Simulation summary

According to r2SCAN-D4//ωB97X-D3(BJ), the reactant complex of the gas-phase ligand exchange NiCl2 + GeH4 → NiHCl + GeH3Cl (triplet) (remark: not checked against measurements) has a relative enthalpy ΔH at 298 K (isolated reactants taken as zero) of -31.3 kJ/mol. According to PW6B95-D3(BJ)//ωB97X-D3(BJ), the reactant complex of the gas-phase protolysis TaI5 + CH3SH → Ta(CH3S)I4 + HI (singlet) (remark: not checked against measurements) has a relative enthalpy ΔH at 298 K (isolated reactants taken as zero) of -77.4 kJ/mol. At the PBE0-D3(BJ)//ωB97X-D3(BJ) level, the product complex of the gas-phase ligand exchange RuF5 + TiCl4 → RuClF4 + TiCl3F (quartet) (remark: not checked against measurements) shows a relative enthalpy ΔH at 298 K (isolated reactants taken as zero) of -179.5 kJ/mol. At the r2SCAN-D4//ωB97X-D3(BJ) level, the product complex of the gas-phase abstraction Cu(acac)2 + NH2 → Cu(CH3C(O)CHC(CH2)O)(acac) + NH3 (triplet; acac: acetylacetonate) (remark: not checked against measurements) shows a relative enthalpy ΔH at 298 K (isolated reactants taken as zero) of -89.6 kJ/mol. At the PBE0-D3(BJ)//ωB97X-D3(BJ) level, the reactant complex of the gas-phase protolysis Mo((CH3)3CN)2(N(CH3)2)2 + HCOOH → Mo((CH3)3CN)2(N(CH3)2)(HCOO) + HN(CH3)2 (singlet) (remark: not checked against measurements) shows a relative enthalpy ΔH at 298 K (isolated reactants taken as zero) of -47.8 kJ/mol. According to ωB97M-V//ωB97X-D3(BJ), the post-reactive complex in the gas-phase abstraction reaction of WCl5 with GeH3 to give WCl4 and GeH3Cl (in the S = 1 spin state) (remark: not checked against measurements; strong spin-orbit coupling is left out) has a relative enthalpy ΔH at 298 K (isolated reactants taken as zero) of -201.0 kJ/mol. According to PBE0-D3(BJ)//ωB97X-D3(BJ) (ωB97X-V for some structures), the product complex of the gas-phase silylation ReCl5 + Si2H6 → Re(SiH3)Cl4 + SiH3Cl (triplet) (remark: not checked against measurements; strong spin-orbit coupling is left out) has a relative enthalpy ΔH at 298 K (isolated reactants taken as zero) of -83.2 kJ/mol. At the PW6B95-D3(BJ)//ωB97X-D3(BJ) level, the reactant complex of the gas-phase ligand exchange ZrH3Cl + SiH4 → ZrH4 + SiH3Cl (singlet) (remark: not checked against measurements) shows a relative enthalpy ΔH at 298 K (isolated reactants taken as zero) of -43.1 kJ/mol. According to r2SCAN-D4//ωB97X-D3(BJ), the entrance-channel complex of the protolysis AlF3(g) + CH3C(O)OH(g) → Al(CH3C(O)O)F2(g) + HF(g) (total electron spin 0) (remark: not checked against measurements) has a relative enthalpy ΔH at 298 K (isolated reactants taken as zero) of -181.5 kJ/mol. At the PBE0-D3(BJ)//ωB97X-D3(BJ) level, the pre-reactive complex for the protonolysis reaction Al(CH3)3 + PH3 → Al(CH3)2(PH2) + CH4 in the gas phase (total electron spin 0) (remark: not checked against measurements) shows a relative enthalpy ΔH at 298 K (isolated reactants taken as zero) of -47.9 kJ/mol. At the PW6B95-D3(BJ)//ωB97X-D3(BJ) level, the product complex of the gas-phase reaction Ru(cyclo[CHCHCHCHN])(EtCp) + Si(CH3)(OSiH3)3 → Ru(cyclo[CHCHCHCHN])(CH3) + Si(OSiH3)3(cyclo[C(CH2CH3)CHCHCHCH]) (singlet; second reactant: a molecular model of a methyl; surface modeled: a low-k organosilicate) (remark: not checked against measurements) shows a relative enthalpy ΔH at 298 K (isolated reactants taken as zero) of 182.5 kJ/mol. At the PW6B95-D3(BJ)//ωB97X-D3(BJ) level, the reactant complex of the gas-phase ligand exchange Ir(acac)3 + AlH3 → IrH(acac)2 + AlH2(acac) (singlet; acac: acetylacetonate) (remark: not checked against measurements) shows a relative enthalpy ΔH at 298 K (isolated reactants taken as zero) of -91.0 kJ/mol. At the PW6B95-D3(BJ)//ωB97X-D3(BJ) level, the product complex of the gas-phase protolysis RuCp2 + CH3CH2OH → Ru(CH3CH2O)Cp + CpH (total electron spin 0) (remark: not checked against measurements) shows a relative enthalpy ΔH at 298 K (isolated reactants taken as zero) of 147.1 kJ/mol. According to ωB97M-V//ωB97X-D3(BJ), the product complex of the gas-phase ligand exchange Hf(N(CH3)2)4 + Al(CH3)3 → Hf(N(CH3)2)3(CH3) + Al(N(CH3)2)(CH3)2 (singlet) (remark: not checked against measurements) has a relative enthalpy ΔH at 298 K (isolated reactants taken as zero) of -166.5 kJ/mol. At the r2SCAN-D4//ωB97X-D3(BJ) level, the reactant complex of the gas-phase oxidative addition RuH2(PF3)3 + SiH2Cl2 → RuH3(SiHCl2)(PF3)3 (singlet) (remark: not checked against measurements) shows a relative enthalpy ΔH at 298 K (isolated reactants taken as zero) of -70.5 kJ/mol. According to PBE0-D3(BJ)//ωB97X-D3(BJ), the reactant complex of the gas-phase abstraction IrCl3 + SiCl3 → IrCl2 + SiCl4 (quartet) (remark: not checked against measurements; strong spin-orbit coupling is left out) has a relative enthalpy ΔH at 298 K (isolated reactants taken as zero) of -201.1 kJ/mol. According to PW6B95-D3(BJ)//ωB97X-D3(BJ), the reactant complex of the gas-phase ligand exchange Rh(EtCp)(cod) + AlH3 → RhH(cod) + AlH2(EtCp) (singlet; cod: 1,5-cyclooctadiene) (remark: not checked against measurements) has a relative enthalpy ΔH at 298 K (isolated reactants taken as zero) of -62.1 kJ/mol. At the PBE0-D3(BJ)//ωB97X-D3(BJ) level, the product complex of the gas-phase ligand exchange Rh(acac)(cod) + AlCl3 → Rh(cod)Cl + Al(acac)Cl2 (singlet; acac: acetylacetonate, cod: 1,5-cyclooctadiene) (remark: not checked against measurements) shows a relative enthalpy ΔH at 298 K (isolated reactants taken as zero) of -198.5 kJ/mol. According to ωB97M-V//ωB97X-D3(BJ), the reactant complex of the gas-phase reaction Ru(C2H5)Cp(CO)2 + Si(OH)(OSiH3)3 → Ru(C2H5)(OH)(CO)2 + Si(OSiH3)3(cyclo[CHCHCHCHCH]) (singlet; second reactant: a molecular model of a lone silanol; surface modeled: silica) (remark: not checked against measurements) has a relative enthalpy ΔH at 298 K (isolated reactants taken as zero) of -34.5 kJ/mol. At the PBE0-D3(BJ)//ωB97X-D3(BJ) level, an intermediate of the gas-phase ligand exchange AlH(CH3CH(CH3)O)(CH3) + AlH3 → AlH2(CH3CH(CH3)O) + AlH2(CH3) (singlet, with both the reactant and the product bonds) (remark: not checked against measurements) shows a relative enthalpy ΔH at 298 K (isolated reactants taken as zero) of -111.9 kJ/mol. At the ωB97M-V//ωB97X-D3(BJ) level, the reactant complex of the gas-phase protolysis Hf(CH3O)I3 + CH3OH → Hf(CH3O)2I2 + HI (singlet) (remark: not checked against measurements) shows a relative enthalpy ΔH at 298 K (isolated reactants taken as zero) of -87.0 kJ/mol. At the PW6B95-D3(BJ)//ωB97X-D3(BJ) level, the reactant complex of the gas-phase abstraction Cu(P(CH3)3)Cp + NH2 → Cu(P(CH2)(CH3)2)Cp + NH3 (spin doublet) (remark: not checked against measurements) shows a relative enthalpy ΔH at 298 K (isolated reactants taken as zero) of -92.0 kJ/mol. At the PBE0-D3(BJ)//ωB97X-D3(BJ) level, the reactant complex of the gas-phase reaction MoH2Cp2 + Si(OH)3(Si(OH)3) → MoH(Si(OH)3)Cp2 + SiH(OH)3 (singlet; second reactant: a molecular model of an oxygen vacancy, which is an Si-Si bond; surface modeled: silica) (remark: not checked against measurements) shows a relative enthalpy ΔH at 298 K (isolated reactants taken as zero) of -57.6 kJ/mol. At the ωB97M-V//ωB97X-D3(BJ) level, an intermediate of the gas-phase ligand exchange Sc(MeCp)3 + AlCl3 → Sc(MeCp)2Cl + Al(MeCp)Cl2 (singlet, with both the reactant and the product bonds) (remark: not checked against measurements) shows a relative enthalpy ΔH at 298 K (isolated reactants taken as zero) of -163.1 kJ/mol.